crystal	system	functional	remark	Bader atomic charge q(Cl) in the electronic ground state [e]	net Bader charge of the core-ionized chlorine atom, core-hole charge included [e]	Bader electron gain ΔN of the adsorbate in response to core ionization (overestimates the transferred charge)
bare monoclinic HfO2(-111)	Cl atom (in Cl2Si; bonded to Si, and to Hf of the surface) of the adsorbed product of the step SiCl3* → SiCl2* + Cl* (earlier: Si2Cl6 dissociates at its bond to SiCl3; SiCl3 = trichlorosilyl), coverage 0.76 per nm²	r2SCAN on r2SCAN+rVV10 geometries	the product may have lower forms	-0.75	-0.01	0.19